Calculations on LaAgTi<sub>2</sub>O<sub>6</sub> (Fm-3m, cubic) with r²SCAN yield an electron effective mass of 0.73 m_0.
Calculations on LiSr<sub>2</sub>AgAs<sub>2</sub> (P-6m2, hexagonal) with r²SCAN+rVV10 yield an electron effective mass of 0.09 m_0.
Calculations on TlNbO3 (R-3) with r²SCAN+U+rVV10 yield an electron effective mass of 1.23 m_0.
Calculations on Be<sub>2</sub>Ga<sub>2</sub>O<sub>5</sub> (C222<sub>1</sub>, orthorhombic) with r²SCAN yield an electron effective mass of 0.39 m_0.
Calculations on CaSnN2 (Pna21, no. 33) with r²SCAN yield an electron effective mass of 0.30 m_0.
Calculations on CaLu<sub>2</sub>Po<sub>4</sub> (P2/m, monoclinic) with r²SCAN+rVV10 yield an electron effective mass of 0.35 m_0.
Calculations on KPbLaSe<sub>3</sub> (Cmcm, orthorhombic) with r²SCAN yield an electron effective mass of 0.26 m_0.
Calculations on NaCrSe<sub>2</sub> (R-3m, rhombohedral) with r²SCAN yield an electron effective mass of 0.52 m_0.
With r²SCAN, we obtain for α-zirconium nitride iodide (Pmmn, orthorhombic) an electron effective mass of 0.47 m_0.
Calculations on β-copper iodide (P-3m1, trigonal) with r²SCAN+D4 yield an electron effective mass of 0.26 m_0. In experiments on CuI (F-43m), the electron mass is 0.33 m_e.
With r²SCAN, we obtain for Rb2TiO3 (Cmcm) an electron effective mass of 1.51 m_0.
Calculations on BiMg3Br3 (Pm-3m) with r²SCAN+rVV10 yield an electron effective mass of 0.28 m_0.
Calculations on TlIn<sub>2</sub>Br<sub>3</sub> (Cmcm, orthorhombic) with r²SCAN yield an electron effective mass of 0.28 m_0.
With r²SCAN, we obtain for BiSCl (bismuth sulfochloride) (Pnma, orthorhombic) an electron effective mass of 0.60 m_0.
Calculations on K<sub>2</sub>MgSnS<sub>4</sub> (P2/m, monoclinic) with r²SCAN yield an electron effective mass of 0.43 m_0.
Calculations on malayaite (CaSnSiO<sub>5</sub>) with r²SCAN yield an electron effective mass of 0.45 m_0.
With r²SCAN, we obtain for Ba<sub>2</sub>BiPaO<sub>6</sub> (P2<sub>1</sub>/c, monoclinic) (remark: or more) an electron effective mass of 50.00 m_0.
With r²SCAN+rVV10, we obtain for Cs<sub>2</sub>Hg<sub>3</sub>Sn<sub>2</sub>S<sub>8</sub> (P-1, triclinic) an electron effective mass of 0.34 m_0.
Calculations on CrSeI (Pmmn) with r²SCAN+rVV10 yield an electron effective mass of 0.71 m_0.
Calculations on C<sub>5</sub>H<sub>4</sub> (C2/m, monoclinic) with r²SCAN+rVV10 yield an electron effective mass of 0.71 m_0.
Calculations on Be<sub>2</sub>SbN<sub>3</sub> (Cmc2<sub>1</sub>, orthorhombic) with r²SCAN yield an electron effective mass of 0.35 m_0.
Calculations on Ag2CaGeS4 (I222) with r²SCAN yield an electron effective mass of 0.28 m_0.
Calculations on SrAs<sub>2</sub>O<sub>6</sub> (P-31m, trigonal) with r²SCAN yield an electron effective mass of 0.48 m_0.
With r²SCAN, we obtain for RbHf2N3 (I4/mmm) an electron effective mass of 0.32 m_0.
Calculations on MoONCl (P2<sub>1</sub>/m, monoclinic) with r²SCAN+D4 yield an electron effective mass of 1.21 m_0.
With r²SCAN, we obtain for Sb<sub>2</sub>Te<sub>3</sub> (antimony(III) telluride) (P-3m1, trigonal) an electron effective mass of 0.15 m_0.
Calculations on galena (lead(II) sulfide) (Fm-3m, cubic) with r²SCAN+rVV10 yield an electron effective mass of 0.19 m_0. Experimentally, it has an electron mass of 0.1 m_e.
Calculations on W<sub>2</sub>XeS<sub>4</sub> (P-6m2, hexagonal) with r²SCAN+rVV10 yield an electron effective mass of 0.46 m_0.
With r²SCAN+rVV10, we obtain for CsCl-type thallium(I) chloride an electron effective mass of 0.25 m_0. In experiments on it, the electron mass is 0.56 m_e (polaron mass, low temperature, cyclotron resonance).
With r²SCAN, we obtain for KCuO (Pnma, orthorhombic) an electron effective mass of 1.49 m_0.
With r²SCAN, we obtain for SrS<sub>2</sub> (strontium disulfide) (I4/mcm, tetragonal) an electron effective mass of 0.59 m_0.
Calculations on Cs2BiInBr6 (R-3) with r²SCAN+rVV10 yield an electron effective mass of 0.40 m_0.